Simulation summary

With DFT-PBEsol, we obtain for the (100) orthorhombic TaTiSi2 surface [Cmmm, No. 65] (10.7 Å film) an electronic density of states near the Fermi level (within about 0.2 eV) of 0.662 states/eV per atom.